Computed values

Task: estimate the r2SCAN molecular dynamics result for one impact of a neutral 5 eV H atom on chlorine-terminated silicon (100) in the 2×1 reconstruction (one Cl at each end of every dimer) (incident along the normal, on a line that passes 1.91 Å from Si 1.2 Å below the top and 0.14 Å from Si 2.5 Å below the top, slab at 0 K) (remark: one trajectory, not a mean).
Answer: maximum depth d_max of H below the topmost host atom (negative above it) 1.46 Å, closest approach d_min of the incident particle to any Cl atom 1.67 Å, closest approach d_min of the incident particle to any Si atom 1.01 Å, largest recoil energy imparted to any one silicon atom of the target 0.71 eV and largest recoil energy imparted to any one chlorine atom of the target 0.01 eV